[r2SCAN+U] cubic MnY2Se4 (No. 227): E_form = -1.83 eV atom⁻¹
[PBEsol, at the ground state's structure] Sr3La4O9 (Cc): Ce(III) 5d level depth below EC (est.) = 0.49 eV
[r2SCAN+rVV10] rhombohedral ScCl3 (No. 148), nonmagnetic calculation: computed smallest direct gap = 4.26 eV
[r2SCAN+rVV10] (001)-oriented triclinic YAu3N20O56 surface (No. 2): surface energy σ = 0.23 J/m^2